First-principles data

non-crystalline Al$_2$O$_3$ carrying 7.2 fluorine atoms per nm² of surface, surface Al atom (bonded to F and 3 O; 1.6 Å below the adsorbate-free surface's top heavy atom) beside intact adsorbed HBr, θ = 0.90 nm⁻² by PBEsol ΔSCF on r²SCAN+rVV10 geometries (remark: its lab check passed, but had no case like this; one small patch, and a learned potential made the glass; the surface is metastable, as it has a lower form; a bond of the surface opens) → Al 2p3/2 binding energy shift relative to the substrate peak -0.15 eV
substrate-free 1L 2H-WSe$_2$ containing an intralayer B interstitial by rev-vdW-DF2 → preferred charge state when the Fermi level lies at the middle of the band gap 0.00 e
F on O's site in amorphous InGaZnO4 (cooled at 270 K/ps) by HSE06 (relaxed in HSE06) (remark: a learned potential made the glass; not checked against measurements; some of its traps are shallow in r2SCAN, and may ionise in a larger cell) → standard deviation of the (+1/-1) charge transition level over sites 0.26 eV
wurtzite CoO(0001) with 5.7 bridging OH per nm² (a model of cobalt's native oxide), reaction Hf(NEtMe)4 → Hf(NEtMe)3* + NEtMe* (with further changes of bonds; Hf(NEtMe)4 = tetrakis(ethylmethylamido)hafnium), 1.40 nm² cell by optB88-vdW//r²SCAN+rVV10 (remark: r2SCAN+rVV10 missed its lab check on barriers; a higher saddle may lie on the way; includes a rearrangement of the surface; this method nearly closes the oxide's gap) → activation energy from the adsorbed state 0.55 eV
SiO$_2$ on (111)-oriented Si, O atom (bonded to 2 Si at 1.59 to 1.78 Å with an angle of 120°; 2.3 Å from the defect's centre; 5.8 Å into the amorphous SiO2 from the interface) at interstitial H (charge -1; 6.0 Å into the amorphous SiO2 from the interface) in a stack by PBEsol ΔSCF on HSE06 geometries (remark: atoms' shifts narrowly missed their lab check; one small model of the interface) → O 1s chemical shift from the average binding energy in the bulk-like region of the amorphous SiO$_2$ in the absence of the defect -2.41 eV, initial-state contribution to the O 1s core-level shift relative to the mean line position inside defect-free amorphous SiO$_2$ -1.97 eV, O 1s final-state shift, referenced to the mean peak position in the interior of the pristine amorphous SiO$_2$ -0.44 eV
extra Co atom in porous OSG (SiCOH) with CH3:Si = 2:3, defect charge +2, E$_F$ at mid-gap, mean over cells (lowest-energy site in each) by PBEsol on r²SCAN geometries (remark: not checked against measurements; the glass is a bond-switching model) → solution energy with respect to elemental bulk Co 5.55 eV, solution energy (atomic Co reference) -0.27 eV
the reaction SiH4* → SiH3* + H* on Mo(110) precovered with 10.7 O per nm², 1.12 nm² cell by RPBE//rev-vdW-DF2 (remark: the layer rearranges into a lower form than its reference; the layer rearranges into a higher form than its reference, and a lower one may exist; an adsorbed state may be short-lived; the layer has a lower arrangement that the search missed) → reverse reaction barrier with respect to separately adsorbed products 1.47 eV
BCl$_3$ on GaN(0001) where each top Ga atom carries either OH (three in four) or H$_2$O (one in four), non-dissociative adsorption, θ = 0.95 nm⁻² by HSE06-D3//r²SCAN+rVV10 (remark: not checked against measurements; the slab has an unscreened polarization field; the surface is metastable, as it has a lower form; at best metastable, as a reacted form is lower in r2SCAN+rVV10; a bond of the surface opens) → ΔE$_{ads}$ (negative means binding) -1.88 eV
rutile-phase TiO$_2$ with 3 substitutional Si on the Ti sublattice per 8-formula-unit supercell, one quasi-random cell, stress-free, space group P-1, the ideal rutile cell's axes a ≤ b by DFT-PBEsol (remark: the same calculation in PBEsol on the r2SCAN+rVV10 structure missed its lab check; functionals give different space groups) → ion-clamped dielectric constant in the a direction 5.65, optical dielectric constant along the b axis 5.62, ε$_∞$ along c 6.65
scandium (Sc) in P6$_3$/mmc, slip by 1/3[$\bar{1}$$\bar{1}$23] on the (11$\bar{2}$2) plane by DFT-r2SCAN (remark: not checked against measurements) → unstable SFE with both in-plane and out-of-plane relaxation 668 mJ/m², normalized displacement at the GSFE curve maximum, with sideways relaxation also allowed 0.71
gaseous SbOF3, name: trifluorooxoantimony by ωB97M-V//ωB97X-D3(BJ) → Sb 5s AO contribution to the excess-electron MO (optimized anion) 29 %, O 2p AO contribution to the excess-electron MO (optimized anion) 25 %, F 2p AO contribution to the excess-electron MO (optimized anion) 24 %, Sb 5p AO contribution to the excess-electron MO (optimized anion) 16 %, added-electron orbital character not attributable to occupied free-atom shells (geometry-optimized anion) 4 %, root-mean-square (RMS) radius of the orbital occupied by the extra electron in the geometry-optimized anion 1.8 angstrom
amorphous H$_{12}$Si$_{108}$ (a-Si:H, 10 at.% H), one Ar atom, most stable location in one simulation box, center-to-nearest-atom distance in undisturbed glass: 2.83 Å, shortest contact: Ar···Si 2.98 Å by r²SCAN on r²SCAN+rVV10 geometries (remark: not checked against measurements; a learned potential made the glass) → gas insertion energy E$_{ins}$ (w.r.t. the free gas, negative for binding) 0.81 eV
aluminum (Al) in Fm$\bar{3}$m, interstitial H ($\mathrm{H_{i}}$) diffusion, highest-energy TS for 3D migration, H neighbors: 3 Al by DFT-r2SCAN → energy ħω of the lower of the two H modes transverse to the diffusion path (frozen lattice) 145 meV, energy ħω of the higher of the two H modes transverse to the diffusion path (frozen lattice) 145 meV
gas-phase EI fragmentation pathway TeHI + e⁻ → TeI + H⁺ + 2e⁻ by r²SCAN-D4//ωB97X-D3(BJ) (remark: not checked against measurements) → thermochemical reaction threshold ΔE(0 K) 16.04 eV
the aqueous cleavage of the Ge-Ge bond of Ge(GeH3)(OH)2-GeH3 (a cluster model of germanium) by two HF, 3 further explicit waters, etchant at 1 mol/L, its parts already together, associative path by LC-ωPBE-D3(BJ)/SMD//B3LYP-D4 (remark: this method missed its lab check; the change with temperature is unreliable; a lower path may exist; ωB97M-V's barriers for Ge and SiGe are far above those from measured etch rates) → log₁₀(k$_{TST}$/s⁻¹) per bond (80 °C, [preassociated etchant] = 1 M) -13.0
FSG (SiOF) with 7 at.% F (modeled as Si$_{36}$F$_8$O$_{68}$), reaction Si-O + HF → Si-F + H-O of one molecule with one Si-O bond, one bond selected for low E$_{TS}$, r = 1.63 Å, CN(attacked Si) = 4 O, CN(leaving O) = 2 Si, θ(Si–O–Si) = 132° by rev-vdW-DF2 on r²SCAN+rVV10 geometries (remark: the same calculation in r2SCAN+rVV10 missed its lab check on reaction energies; the glass is a bond-switching model) → overall reaction energy from the free gas molecule and guest-free glass to the product (negative if downhill) 0.25 eV
first transition state in the aqueous cleavage of the Si-F bond of Si(OSiH3)3-F (a cluster model of fluorinated SiO2) by water (helped by NH3), 3 further explicit waters, etchant at 1 mol/L, associative path; at this point: Si-O forms by ωB97M-V/SMD//B3LYP-D4 → Wiberg bond order (WBO) of the silicon–fluorine bond to the leaving group 0.56, charge of the central Si in Knizia's intrinsic atomic orbital scheme 1.95 e, charge of the departing F atom in the intrinsic atomic orbital basis -0.61 e, bond order (Wiberg) of the nascent Si–O bond 0.21
ruthenium at the coincidence-lattice interface of rhodium (111) with the titanium-terminated (111) face of TiN, 1.00 nm² of interface per solute atom, surface cell ratio 16:13, relative rotation 13.9°, residual TiN strain -0.4% / -0.4% by DFT-r2SCAN (remark: not checked against measurements; an idealized interface, with no sites tried inside the TiN; the conductor would break within itself first) → free-surface segregation energy of a substitutional solute in bulk rhodium, segregated to the TiN fracture surface (negative if bound) 0.22 eV
the reactant complex of the gas-phase reaction H2O + Si(OH)3(Si(OH)3) → SiH(OH)3 + Si(OH)4, singlet; second reactant: a molecular model of an oxygen vacancy, which is an Si-Si bond; surface modeled: silica by PBE0-D3(BJ)//ωB97X-D3(BJ) (remark: not checked against measurements) → enthalpy change from the free reactants at 298 K -41.7 kJ/mol
amorphous oxide with a metal composition of In:Ga:Zn = 1:2:1, O atom (bonded to 3 Ga at 1.85 to 1.91 Å), quenched structure 1, no defects by DFT-r2SCAN (remark: such values missed their lab check; a learned potential made the glass) → ¹⁷O quadrupolar coupling constant C_Q 4.42 MHz, quadrupolar asymmetry parameter η$_Q$ 0.61
ScAl in Pm-3m, interstitial Sc, Sc-Sc dumbbell on Sc's site, oriented about ⟨101⟩ by RPBE + dilute-defect thermodynamics with r²SCAN vibrations (remark: not checked against measurements) → log10 c$_{eq}$ (per lattice site) at 400 °C, stoichiometric composition -26.4, log10 c$_{eq}$ (per lattice site) at 400 °C, Al-rich by 0.2 at.% -27.8, log10 c$_{eq}$ (per lattice site) at 400 °C, Sc-rich by 0.2 at.% -25.1
reaction Ru(C2H5)Cp(CO)2(g) → Ru(s) + 3/2 C2H4(g) + 2 C2H2(g) + 2 CO(g) by optB88-vdW//rev-vdW-DF2 (remark: this method missed its lab check, putting depositions too far uphill) → electronic contribution to the reaction energy 6.65 eV, ΔG at 200 °C with each gas at 1 bar 2.88 eV, ΔG at 300 °C with each gas at 1 bar 2.17 eV, ΔG at 400 °C with each gas at 1 bar 1.47 eV
corundum-type gallium oxide, Ta substituting for Ga, [defect] = 1×10²⁰ cm⁻³, q = +2, ignoring scattering from mobile carriers by PBEsol (partly with r²SCAN force constants) + T-matrix and Boltzmann transport (remark: the same calculation in r2SCAN missed its lab check on dopants that give free carriers; the defect's scattering is probably a little low) → mean phonon relaxation rate due to defect scattering at 1.5 THz 3.1 ns⁻¹, mean phonon relaxation rate due to defect scattering at 2 THz 20 ns⁻¹, mean phonon relaxation rate due to defect scattering at 3 THz 170 ns⁻¹, mean phonon relaxation rate due to defect scattering at 4 THz 93 ns⁻¹, mean phonon relaxation rate due to defect scattering at 6 THz 110 ns⁻¹, mean phonon relaxation rate due to defect scattering at 8 THz 140 ns⁻¹
aqueous cleavage of the Si-O bond of Si(OH)2-O in the ring Si(OH)2O(Si(OH)2O) (a cluster model of strained SiO2) by acid hydrolysis with H3O⁺, with 3 extra explicit water molecules and 1 M etchant, via an associative route by ωB97M-V/SMD//B3LYP-D4 (remark: this method missed its lab check; probably too high, as the hydronium must stay beside the bond) → relative Gibbs energy of the pre-reactive complex (25 °C, separated reactants as zero) 33.6 kJ/mol, G$_{rel}$ of the 1st TS (forming Si–O bond, 25 °C, zero at separated reactants) 39.0 kJ/mol, ΔG(INT) vs. separated reactants (adduct, 25 °C) 37.1 kJ/mol, ΔG(separated reactants → product complex) at 25 °C -53.8 kJ/mol